When tetragonal Li₂AlBO₄ (space group I-4, #82) is calculated with r²SCAN+U, the crystallographic density Dx is 2.79 g/cm³ and the E_hull (compound itself excluded from the hull) is 41 meV atom⁻¹.